formula  space group  case  theory  remark  result
diamond (C)  -  Na at a substitutional site (NaC), total spin moment of 0 μB in the +1 charge state and 1 μB in the 0 charge state, with a metastable structure in the 0 charge state  HISS  the spin is unsure; may be a broken-symmetry spin state; such values missed their lab check  FWHM at 0 K of the luminescence from electron capture by a centre of charge +1 0.10 eV; full width at half maximum of the emission band at 0 K for hole capture at charge 0 0.24 eV
bare W(100) surface  -  one impact of a neutral 25 eV He atom, normal incidence, impact line 1.86 Å from one top W atom and 1.99 Å from another top W atom, slab at 0 K  RPBE molecular dynamics  not checked against measurements; the slab relaxed to another structure in this functional; one trajectory, not a mean  kinetic energy of the transmitted He 10.68 eV; share of its energy that the transmitted He keeps 42.7 %
TiN(111), with a full layer of O in the places of the next N, and H on one O in three  -  band of the O-H stretch of OH bonded to three Ti (one mode per cell) at the reacting site before the step O-H* + SiMe3(NMe2) → O-SiMe3* + HNMe2, 0.9 nm² cell  r²SCAN+rVV10  such values missed their lab check in r2SCAN+rVV10; an idealized termination  harmonic wavenumber 3777 1/cm; anharmonic wavenumber estimated from a Morse potential 3584 1/cm; harmonic vibrational frequency upon H-to-D isotopic substitution 2750 1/cm
B diffusion along the coincidence interface of Rh(111) with β-Si3N4(0001)  -  matched at 25:3 surface cells, rotated by 30°, Si3N4 strained by 2% and 2%  DFT-PBEsol  the same calculation in r2SCAN missed its lab check; an idealized interface  relative stability of substitutional B (energy above the lowest-energy B state there) 0.43 eV; energy of the B interstitial relative to the lowest-energy B configuration there 0.00 eV
4H-SiC  -  Rh-for-Si substitution (RhSi), 4H polytype, charge -2, spin 3/2, on the hexagonal site of Si, about C3v symmetry, nucleus: Rh with 4 C at 2.07 to 2.09 Å, part of the defect and with the most spin  DFT-HSE06  transition-metal guests' couplings missed their lab check; the orbital term is left out, and may be large  ¹⁰³Rh principal hyperfine coupling of smallest magnitude 20.6 MHz; intermediate-magnitude principal value of the ¹⁰³Rh hyperfine tensor 20.6 MHz; ¹⁰³Rh principal hyperfine coupling of largest magnitude 22.1 MHz; core-polarization contribution to the ¹⁰³Rh Fermi-contact hyperfine term 8.07 MHz
shorted metal-ferroelectric-metal structure of Pca2_1 Hf0.5Zr0.5O2(001) with W(110) as top and bottom electrodes  -  8 cation planes thick, ordered alloy, bcc W strained to fit the film, abrupt single-domain model, polarization counted from cubic fluorite, with Sr in place of all the outermost cations and 1 O removed for each outermost cation at its top interface, polarized away from the top interface  LDA on r²SCAN+rVV10 geometries  not checked against measurements  change in electron barrier height at the top interface relative to the stoichiometric interface -0.50 eV
intermetallic ScAl  #221  Ru-for-Al substitution (RuAl), element-rich limits at μi = μi(pure element) or where a vacancy formation energy reaches zero, other compounds neglected  PBEsol on r²SCAN geometries  not checked against measurements  defect formation energy of dissolved Ru, Sc-rich chemical potentials, bulk Ru reference -1.47 eV; defect formation energy of dissolved Ru, Al-rich chemical potentials, bulk Ru reference -0.54 eV
hafnium nitride HfN  #225  V_Hf–Cl complex, Cl with 6 N and 4 Hf neighbors, incl. vacancy formation, μ_Cl from HCl with H2 released, μ_Hf from pure Hf  DFT-r2SCAN  not checked against measurements  solution energy without ZPE correction 5.73 eV; solution energy E_sol including zero-point energy 5.73 eV
bare Ir(111) surface  -  band of the C-H stretch of CH3 bonded to N (the highest in wavenumber of 3 such; 2 modes per cell) at the reacting site before the step NMe2* + H* → HNMe2 (earlier: HNMe2 dissociates at a bond to H), lateral cell size 1.0 nm²  r²SCAN+rVV10  such values missed their lab check in r2SCAN+rVV10  harmonic vibrational frequency of the band's lowest mode 3006 1/cm; harmonic wavenumber of the highest mode in the band 3011 1/cm
an O dangling bond (backed by two Hf) near the interface of amorphous HfO2 on monolayer WSe2  -  1.2 Å into the amorphous HfO2 from interface 2, total charge 0, reaction: O-H + H′2 → O-H′ + HH′  RPBE + transition-state theory with a kT/h prefactor  one path at one site in one model; an end point may not be fully relaxed; more than one step, with one saddle converged; not checked against measurements  log10(kf/s⁻¹) with zero-point energy correction at 125 °C 1.5; log10(kf/s⁻¹) with zero-point energy correction at 400 °C 6.4; zero-point-corrected log10 of the reverse reaction rate in s⁻¹ at 125 °C 1.5; zero-point-corrected log10 of the reverse reaction rate in s⁻¹ at 400 °C 6.4
reaction Si2H6* → 2 SiH3* on Si-terminated tetragonal WSi2(112) precovered with 14.5 Si per nm²  -  simulation cell of 1.24 nm² in the surface plane  r²SCAN+rVV10//rev-vdW-DF2  not checked against measurements; the surface itself rearranges; the layer rearranges into a lower form than its reference; an adsorbed state may be short-lived; the search may have missed a lower arrangement of the layer  ΔrE for separately adsorbed species -1.69 eV
the reaction MoF6* + SiH3* → MoF5* + SiH3F* on Mo/Si-terminated tetragonal MoSi2(110)  -  -  r²SCAN+rVV10//rev-vdW-DF2  the same calculation in rev-vdW-DF2 missed its lab check; only an estimate, as no saddle converged  ΔE‡ from the separately adsorbed reactants 0.39 eV
amorphous In-Zn oxide (In:Zn = 1:1)  -  O atom (bonded to 2 In and 2 Zn; 2.99 Å from the defect) at an O vacancy holding one H (charge +1; as H on metal; the missing O was bonded to 2 In and 2 Zn; nearest metals Zn at 1.9 Å, In at 2.1 Å, Zn at 2.6 Å, In at 3.0 Å and In at 3.6 Å)  LAK on r²SCAN geometries  such values missed their lab check; a learned potential made the glass  ¹⁷O NMR quadrupolar coupling parameter C_Q 1.89 MHz
hydroxylated monoclinic HfO2(001), with 7.6 bridging OH per nm², then modified (added HF: 0.9 per nm²)  -  recoil ejection of HfF from the surface, one trajectory at 0 K in a 1.06 nm² cell, HfF recoiling as a unit along the outward normal with 18.02 eV, with 6 Hf-O bonds to the surface and Hf 1.90 Å under the highest atom, departing fragment: kicked atoms with clinging ligands, less any broken away  r²SCAN molecular dynamics  may be off, as the trajectory didn't conserve energy well  sum of the atomic-sphere magnetic moments of the departing fragment at 13.3 fs 0.00 μB; sum of the atomic-sphere magnetic moments of the departing fragment at 25.3 fs 0.00 μB; sum of the atomic-sphere magnetic moments of the departing fragment at 40.3 fs 0.00 μB; sum of the atomic-sphere magnetic moments of the departing fragment at 55.3 fs 0.00 μB; sum of the atomic-sphere magnetic moments of the departing fragment at 73.3 fs 0.00 μB; sum of the atomic-sphere magnetic moments of the departing fragment at 93.53 fs 0.00 μB
α-cristobalite SiO2(101) surface with 4.9 single silanols/nm²  -  etch step (*O)SiF2(CH3) + H2O(g) → *OH + SiF2(CH3)(OH)(g) (H2O breaking the last Si-O back bond), periodic slab with a lateral area of 1.63 nm²  r²SCAN+rVV10  -  position of the slab's highest filled level prior to reaction, with the vacuum level set to zero -8.14 eV; LUMO level of the slab before the etch step (E_vac = 0) -1.44 eV; Δμz per cell (TS − initial surface, z pointing out of the surface) -0.39 e Å
amorphous indium gallium oxide with an atomic In:Ga ratio of 1:5  -  O atom (neighbours Ga at 1.82 Å (which has 4 O), Ga at 1.87 Å (5 O), Ga at 2.01 Å (5 O)), pristine, quenched model 2, 1 eV broadening, energies calibrated against the measured ZnO peak  LAK with a full core hole on r²SCAN geometries  such values missed their lab check; a learned potential made the glass  O K-edge onset energy (σ = 0.25 Mb) 532.76 eV; O K-edge absorption centroid position in the 528–548 eV window 538.97 eV; O K-edge XAS peak position (1st of 3 peaks) 534.7 eV; E_peak (O K-edge XAS, 2nd of 3 peaks) 539.5 eV; O K-edge XAS peak energy E_peak (3rd of 3) 544.3 eV
hydroxylated anatase TiO2(001) at a terminal OH coverage of 4.7 nm⁻²  -  surface Ti atom (bonded to 6 O; 1.5 Å below the adsorbate-free surface's top heavy atom; Ti-O 1.81 to 2.16 Å) beside intact adsorbed ZrCl4, 0.78 nm⁻² coverage  r²SCAN on r²SCAN+rVV10 geometries  the real surface's full reconstruction is left out; less sure, as electrons probably drifted into a level that the hole pulls down  final-state partial charge on Ti from Bader analysis, including the charge of the core hole 2.13 e
indium phosphide InP  #216  ordered alloy formed by replacing 1 out of every 8 In atoms with Be, In7BeP8 (F-43m), uncharged cell, stretched in the [111] direction with all other strains free to relax  RPBE  -  true stress at 1% elongation 0.86 GPa; true stress at 2.5% elongation 2.12 GPa; true stress at 5% elongation 4.13 GPa; true stress at 7.5% elongation 5.79 GPa; true stress at 8.1% elongation 5.95 GPa; true stress at 8.8% elongation 5.98 GPa
ruthenium silicide RuSi  #221  pure shear stress on the (110) plane in the [001] direction  DFT-r2SCAN  past the first instability in r2SCAN  minimum acoustic wave modulus ρv_min² (14% shear strain) 62.8 GPa; minimum acoustic wave modulus ρv_min² (24.5% shear strain) 21.2 GPa
SiH2(GeH3)-GeH3 + Cl2 reaction in water (Si–Ge bond oxidation, cluster model of SiGe)  -  3 extra explicit waters, c(etchant) = 1 mol/L, oxidation in one step  PBE0-D3(BJ)/SMD//B3LYP-D4  this method missed its lab check; the change with temperature is unreliable; ωB97M-V's barriers for Ge and SiGe are far above those from measured etch rates  log10(k_Eyring/s⁻¹) per bond at 80 °C with 1 mol/L etchant -0.1
NH adsorbed on Al/Cu-terminated θ-CuAl2(101)  -  -  optB88-vdW//rev-vdW-DF2  the same calculation in rev-vdW-DF2 missed its lab check  formation energy relative to NH3(g) and H2(g) -0.80 eV
surface-hydroxylated α-Al2O3(0001) with bridge-bonded OH at an areal density of 15.3 nm⁻²  -  band of the symmetric Si-C stretch of CH3 bonded to Si (one mode per cell) at the reacting site before the step O-SiMe3* + AlMe3 → O-AlMe2* + SiMe4 (earlier: SiMe3(NMe2) binds at O-H and loses NMe2 as HNMe2), lateral cell size 1.4 nm²  DFT-PBEsol  such values missed their lab check in r2SCAN+rVV10  harmonic wavenumber 622 1/cm
Cl diffusion along the coincidence interface of Cu(111) with Al-terminated α-Al2O3(0001)  -  matched at 13:4 surface cells, rotated by 13.9°, Al2O3 strained by -4.2% and -4.2%  DFT-PBEsol  the same calculation in r2SCAN missed its lab check; an idealized interface; metastable, as the host can rebuild around the defect; the cell's two interfaces act on each other across the thin layer  segregation energy, E_seg, with respect to the most stable bulk site in Cu (negative for attraction) -1.87 eV
SiCl4* → SiCl3* + Cl* on Ni/Si-terminated NiSi(111) with 0.6 iPr-dad per nm²  -  1.54 nm² cell, iPr-dad: 1,4-diisopropyl-1,4-diazabutadiene  r²SCAN+rVV10//rev-vdW-DF2  the same calculation in rev-vdW-DF2 missed its lab check on clean surfaces' barriers; the saddle is mainly another motion than the bond's breaking; the clean surface's cell may differ in width  ETS(covered) − ETS(clean), both relative to the gas phase -0.23 eV